Calculations on C10H15N3S8 (space group P1) with vdW-DF2 yield a mean atomic volume of 13.6 Å³ per atom.